Task: estimate the DFT-r2SCAN result for Ra<sub>3</sub>CdGe<sub>2</sub>O<sub>8</sub> (P-3m1).
Answer: mean Bader effective charge Q<sub>B</sub> of Ra 1.64 e, mean Bader effective charge Q<sub>B</sub> of Cd 1.37 e, mean Bader effective charge Q<sub>B</sub> of Ge 2.37 e and mean Bader effective charge Q<sub>B</sub> of O -1.38 e

Task: estimate the DFT-r2SCAN result for Co21Al2B6 (Fm-3m).
Answer: mean Bader effective charge Q<sub>B</sub> of Co -0.05 e, mean Bader effective charge Q<sub>B</sub> of Al 1.99 e and mean Bader effective charge Q<sub>B</sub> of B -0.48 e